First-principles data

compound & case & functional & remark & result \\
\hline
amorphous Ga-Zn-O with Ga:Zn = 1:1 & Zn atom (bonded to 4 O; 2.85 Å from the defect) at an O vacancy holding one H (charge +1; as H on metal; the missing O was bonded to 1 Ga and 2 Zn; nearest metals Zn at 2.0 Å, Ga at 2.1 Å, Zn at 2.3 Å, Ga at 2.9 Å and Ga at 3.2 Å) & LAK on r2SCAN geometries & such values missed their lab check; a learned potential made the glass & electric quadrupole interaction constant C_Q(⁶⁷Zn) 20.3 MHz \\
amorphous Ga-Zn-O with Ga:Zn = 1:2 & Zn atom (bonded to 4 O; 3.98 Å from the defect) at an O vacancy holding one H (charge +1; as H on metal; the missing O was bonded to 4 Zn; nearest metals Zn at 1.7 Å, Zn at 1.9 Å, Zn at 2.1 Å, Zn at 2.4 Å and Zn at 3.4 Å) & HSE06 on r2SCAN geometries & such values missed their lab check; a learned potential made the glass & electric quadrupole interaction constant C_Q(⁶⁷Zn) 34.7 MHz \\
a-In–Ga–Zn–O with cation ratio In:Ga:Zn = 2:1:2 & Zn atom (bonded to 4 O; 3.59 Å from the defect) at an O vacancy with one H 2.9 Å away (charge -1; as H on metal; the missing O was bonded to 2 Ga and 1 Zn; the metals nearest to the vacant site are In at 2.1 Å, In at 2.1 Å, Zn at 2.2 Å, Zn at 3.3 Å and Ga at 3.4 Å) & r2SCAN meta-GGA & such values missed their lab check; a learned potential made the glass; it may ionize in a larger cell; metals trap two of the electrons, and in HSE06 such forms are almost never as stable as charge +1; includes a lasting rearrangement of the glass & electric quadrupole interaction constant C_Q(⁶⁷Zn) 16.0 MHz; quadrupolar asymmetry 0.62 \\
amorphous In-Zn-O with In:Zn = 1:2 & Zn atom (bonded to 4 O at 1.96 to 2.05 Å), melt-quench model no. 5, without defects & LAK on r2SCAN geometries & such values missed their lab check; a learned potential made the glass & electric quadrupole interaction constant C_Q(⁶⁷Zn) -17.4 MHz \\
amorphous Ga-Zn-O with Ga:Zn = 1:5 & Zn atom (with a share of the trapped electrons; neighbours O at 1.95, 2.01 and 2.09 Å; nearest metal Ga at 2.54 Å; 1.67 Å from the defect) at an O vacancy with one H 2.1 Å away (charge -1; as H on metal; the missing O was bonded to 1 Ga and 2 Zn; the metals nearest to the vacant site are Ga at 1.4 Å, Zn at 1.7 Å, Zn at 1.7 Å, Zn at 2.9 Å and Ga at 3.2 Å) & r2SCAN meta-GGA & such values missed their lab check; a learned potential made the glass; metals trap two of the electrons, and in HSE06 such forms are almost never as stable as charge +1 & electric quadrupole interaction constant C_Q(⁶⁷Zn) -15.6 MHz; quadrupolar asymmetry 0.85 \\
amorphous In-Ga-Zn oxide (In:Ga:Zn = 2:1:3) & Zn atom (bonded to 3 O; 3.27 Å from the defect) at interstitial H (charge +1; as a hydroxyl; nearest metals Ga at 2.4 Å, Zn at 2.6 Å, Zn at 2.7 Å, In at 2.7 Å and Ga at 3.0 Å) & HSE06 on r2SCAN geometries & such values missed their lab check; a learned potential made the glass; the sign means little, as η is near 1 & electric quadrupole interaction constant C_Q(⁶⁷Zn) -48.3 MHz \\
a-In–Ga–Zn–O with cation ratio In:Ga:Zn = 3:2:1 & Zn atom (bonded to 4 O; 3.49 Å from the defect) at interstitial H (charge +1; as a hydroxyl; nearest metals Ga at 2.4 Å, Zn at 2.5 Å, Ga at 2.8 Å, Zn at 2.9 Å and Ga at 3.1 Å) & r2SCAN meta-GGA & such values missed their lab check; a learned potential made the glass & electric quadrupole interaction constant C_Q(⁶⁷Zn) -19.2 MHz; quadrupolar asymmetry 0.56 \\
a-In–Ga–Zn–O with cation ratio In:Ga:Zn = 5:1:3 & Zn atom (bonded to 5 O; 3.91 Å from the defect) at two interstitial H from a split H2 (charge 0; as one H on metal and a hydroxyl; the metals nearest to either H are Zn at 1.7 Å, Zn at 2.0 Å, In at 2.5 Å, In at 2.6 Å and In at 2.6 Å) & LAK on r2SCAN geometries & such values missed their lab check; a learned potential made the glass & electric quadrupole interaction constant C_Q(⁶⁷Zn) 12.5 MHz \\
amorphous Ga-Zn-O with Ga:Zn = 2:1 & Zn atom (bonded to 4 O; 2.81 Å from the defect) at interstitial H (charge -1; as H on metal; nearest metals Ga at 1.6 Å, Zn at 2.1 Å, Zn at 2.8 Å, Ga at 2.9 Å and Zn at 3.5 Å) & LAK on r2SCAN geometries & such values missed their lab check; a learned potential made the glass; usually not the lowest form at this charge; includes a lasting rearrangement of the glass & electric quadrupole interaction constant C_Q(⁶⁷Zn) -14.3 MHz \\
amorphous In-Zn-O with In:Zn = 1:5 & Zn atom (bonded to 4 O at 1.95 to 2.03 Å), melt-quench model no. 6, without defects & r2SCAN with semicore states & such values missed their lab check; a learned potential made the glass & electric quadrupole interaction constant C_Q(⁶⁷Zn) 14.3 MHz \\
amorphous In-Zn-O with In:Zn = 1:1 & Zn atom (bonded to 4 O; 3.87 Å from the defect) at interstitial H (charge +1; as a hydroxyl; nearest metals Zn at 2.5 Å, Zn at 2.5 Å, In at 2.6 Å, Zn at 2.9 Å and Zn at 2.9 Å) & r2SCAN meta-GGA & such values missed their lab check; a learned potential made the glass & electric quadrupole interaction constant C_Q(⁶⁷Zn) 26.2 MHz; quadrupolar asymmetry 0.73 \\
a-In–Ga–Zn–O with cation ratio In:Ga:Zn = 1:3:6 & Zn atom (bonded to 4 O; 3.01 Å from the defect) at interstitial H (charge -1; as a hydroxyl; nearest metals Zn at 2.4 Å, In at 2.6 Å, Ga at 2.6 Å, Ga at 2.6 Å and Zn at 2.7 Å) & LAK on r2SCAN geometries & such values missed their lab check; a learned potential made the glass; metals trap two of the electrons, and in HSE06 such forms are almost never as stable as charge +1 & electric quadrupole interaction constant C_Q(⁶⁷Zn) 19.0 MHz \\